Nd2S5U (Pnma, No. 62) by DFT (r2SCAN) (remark: 4f levels left out) => calculated band gap 0.25 eV
Ho5Ir2O12 (C2/m, No. 12) by DFT (r2SCAN) => site moments without 4f moments (Ir) 0.65 μB
K3Cm(AsO4)2 (P2_1/m, No. 11) by hybrid DFT (HSE06) => calculated band gap 5.60 eV
Pt8SiZn2 (C2/m, No. 12) by DFT (r2SCAN) => colour CIELAB (L*) 82, colour CIELAB (a*) -1, colour CIELAB (b*) 3, colour CIELAB (C*) 3
Rb2CePuS4 (P2/m) by hybrid DFT (HSE06) => calculated least direct gap 2.29 eV
Au6Cs3S5Tl (P31m, No. 157) by hybrid DFT (HSE06) => calculated band gap 2.99 eV
RbLiBr2 (Cmcm) by r2SCAN+rVV10 shifted to the HSE06 gap => onset of direct absorption at 1 per μm 5.76 eV, calculated onset above band gap 0.19 eV, onset of direct absorption at 10 per μm 6.72 eV, direct absorption at 589 nm 0.00 per μm, efficiency of an ideal solar cell 0.5 μm thick by direct absorption 0.0 %
PbMn3(PO4)3 (Imma) by r2SCAN+U shifted to the HSE06 gap => calculated onset above band gap 0.01 eV, onset of direct absorption at 10 per μm 2.02 eV, efficiency of an ideal solar cell 0.5 μm thick by direct absorption 28.7 %
Pd2Si2Tm (I4/mmm, No. 139) by DFT (r2SCAN) => shear modulus 55.7 GPa, Young's modulus 148 GPa, Poisson ratio 0.33, density 8.75 g/cm³, hydrostatic bulk modulus 144 GPa, universal anisotropy index 0.28
InPdZr (P-62m, No. 189) by DFT (r2SCAN) => states at the Fermi level per eV per atom of its element (Zr 4d) 0.87, states at the Fermi level per eV per atom of its element (Pd 4d) 0.19, states at the Fermi level per eV per atom of its element (In 5s) 0.019, states at the Fermi level per eV per atom of its element (In 5p) 0.14
La2O2Sn3Y4 (I4/mmm, No. 139) by DFT (r2SCAN) => formation energy -1.74 eV per atom
In2Ni9Ti (P4/mmm, No. 123) by DFT (r2SCAN) => states at the Fermi level per eV per atom of its element (Ti 3d) 0.26, states at the Fermi level per eV per atom of its element (Ni 3d) 0.93, states at the Fermi level per eV per atom of its element (In 5s) 0.067, states at the Fermi level per eV per atom of its element (In 5p) 0.12
Mg2MnNpO8 (Cmmm) by r2SCAN shifted to the HSE06 gap => refractive index at long wavelengths 3.29, electronic permittivity 10.8, refractive index at 589 nm 2.75, birefringence at long wavelengths 1.508, birefringence at 589 nm 1.151, onset of direct absorption at 1 per μm 0.54 eV
ordered Ba0.75Sr0.25Ag (Pmm2, No. 25) by DFT (r2SCAN) => colour CIELAB (L*) 77, colour CIELAB (a*) -1, colour CIELAB (b*) 5, colour CIELAB (C*) 5
BiCrTiO6 (P42nm) by r2SCAN+U => energy above hull 96 meV/atom, density 6.58 g/cm³, formation energy with spin-orbit coupling -2.084 eV/atom
MgZn2Al6 (C2/m) by DFT (r2SCAN) => elastic constant (C11) 113 GPa, elastic constant (C12) 65.8 GPa, elastic constant (C13) 60.4 GPa, elastic constant (C22) 113 GPa, elastic constant (C23) 67.1 GPa, elastic constant (C33) 117 GPa
Na3MnGa3O8 (R-3m) by r2SCAN+U => volume 10.8 Å³ per atom
Ag2F6Li2Mg (C2/m, No. 12) by DFT (r2SCAN) => electron mass (at 5° from the normal to the ab plane) 0.61 m_e, electron mass (along b) 0.75 m_e, electron mass (at 5° from a) 0.84 m_e
CoPt (Cmcm) by DFT (r2SCAN) => interband ε2 (0.5 eV) 41, interband ε2 (0.75 eV) 55, interband ε2 (1 eV) 52, interband ε2 (1.25 eV) 46, interband ε2 (1.5 eV) 37, interband ε2 (2 eV) 30
AcBi2Na3S6 (C2/m, No. 12) by r2SCAN shifted to the HSE06 gap+SOC => refractive index at 589 nm (perpendicular to the ab plane) 2.91, refractive index at 589 nm (along b) 3.19, refractive index at 589 nm (along a) 3.19
Np2PaS6 (Immm, No. 71), 237Np Mössbauer resonance by DFT (r2SCAN) => isomer shift against NpAl2 (Np) 14 mm/s
Al2C3Hf5 (R-3m, No. 166) by DFT (r2SCAN) => electrons per atom (filled shells, Hf 5d) 2.9, electrons per atom (filled shells, Al 3p) 2.3, band centre from the Fermi level (filled shells, Al 3p) -2.23 eV, electrons per atom (filled shells, C 2p) 3.3, band centre from the Fermi level (filled shells, C 2p) -3.37 eV
Sn4BiSb2 (R-3m) by r2SCAN+rVV10 => nearest neighbours (Sn–Sb) 2.98 Å, nearest neighbours (Sn–Bi) 3.11 Å
Ag2La2O2SeTe (P4mm, No. 99) by DFT (r2SCAN) => mean Bader charge (Ag) 0.21 e, mean Bader charge (La) 2.04 e, mean Bader charge (O) -1.35 e, mean Bader charge (Te) -0.82 e, mean Bader charge (Se) -0.97 e
La4GaBiN (Cmcm) by r2SCAN+rVV10 => states at the Fermi level 0.70 per eV per atom
AgSO4 (silver(II) sulfate) (Pnma, No. 62) by DFT (r2SCAN) => mean Bader basin volume (Ag) 15.7 Å³, mean Bader basin volume (S) 3.6 Å³, mean Bader basin volume (O) 15.0 Å³
Ca2Pt6Si3 (P-62m) by DFT (r2SCAN) => states at the Fermi level 0.33 per eV per atom
CsNaRhCl6 (P312) by hybrid DFT (HSE06) => calculated least direct gap 1.53 eV
CrH8LaMg2 (P-3m1, No. 164) by DFT (r2SCAN) => calculated least direct gap 0.77 eV
AuRbSe3 (C2/c, No. 15) by r2SCAN+rVV10 => field gradient Vzz (Rb) 2.25 ×10²¹ V/m², field gradient's asymmetry (Rb) 0.77, quadrupole coupling size (Rb) 7.27 MHz, highest NQR line (Rb) 3.98 MHz
CdO4Rh2 (Fd-3m, No. 227) by DFT (r2SCAN) => distance to the next valence band 0.00 eV
AgNi5Se8 (F-43m, No. 216) by hybrid DFT (HSE06) => sizes of the largest moments within atomic spheres (Ni) 1.23 μB, sizes of the largest moments within atomic spheres (Se) 0.15 μB